Calculated properties

At the r2SCAN+D4 level, PtTa$_{2}$Se$_{7}$ (C2/m) shows a states at Fermi level of 0.104 per eV per atom. According to r2SCAN+rVV10, In5SnSb3Te (P1) has a bulk modulus of 43 GPa. According to r2SCAN meta-GGA, SnLa$_{2}$Sb (Cmcm) has a volume of 34 Å³ per atom. At the r2SCAN meta-GGA level, a neutral Hf vacancy (V$_{\mathrm{Hf}}$) in Hf$_{4}$CaSr$_{3}$O$_{12}$ (Pm) (Hf-rich) shows a defect formation energy of 16.4 eV. At the the study of adsorption in HSE06+D4 (starting from r2SCAN's structures) level, a (11$\bar{2}$0)-oriented CoCa$_{4}$O$_{6}$ surface (R$\bar{3}$c) shows an adsorption energy of H by HSE06+D4 of -2.08 eV. At the r2SCAN+rVV10 level, AuYTe$_{2}$ (P3m1) shows a bulk modulus of 60 GPa. At the r2SCAN meta-GGA level, Y2AgTe (Cmcm) shows a density of 6.30 g/cm³, an energy above competing phases of 16 meV/atom, a cohesive energy of 4.27 eV/atom and a states at Fermi level of 0.57 per eV per atom. At the r2SCAN+rVV10 level, a (100)-oriented Rb$_{2}$SbBr$_{5}$ surface (Pnma) shows a surface energy of 0.2 J/m². According to G0W0 from r2SCAN, HgAu2Se2 (C2/m) has a computed band gap by G0W0 of 2.08 eV. According to r2SCAN meta-GGA, the (001) surface of Ca3PtZn2 (Pnma) has a surface energy of 0.7 J/m². According to r2SCAN meta-GGA, Ir$_{7}$ZnMg$_{8}$F$_{48}$ (R$\bar{3}$) has a computed band gap of 0.0 eV. At the r2SCAN meta-GGA level, a (211)-oriented Ir$_{6}$La$_{4}$O$_{19}$ surface (I23) (remark: may be polar) shows a surface energy of 1.4 J/m². At the r2SCAN meta-GGA level, Au$_{4}$Pd$_{7}$Ce (P$\bar{1}$) shows a volume of 17 Å³ per atom. At the r2SCAN meta-GGA level, NbSi (Pnma) shows a shear modulus of 103 GPa and a Young's modulus of 262 GPa. According to HSE06 with spin-orbit coupling where it matters, at 300 K, Ruddlesden-Popper barium orthostannate (I4/mmm) has a density-of-states mass of the electrons in HSE06 of 0.38 mₑ. At the r2SCAN+rVV10 level, Zr$_{5}$Sb$_{3}$ (P6$_{3}$/mcm) (remark: the magnetic order is undecided) shows a largest atomic moment of 0.22 μB, a magnetisation of 0.09 T, a size of the spin polarisation at Fermi level of 22 % and a lead of parallel spins over the best other order of 2 meV per magnetic atom.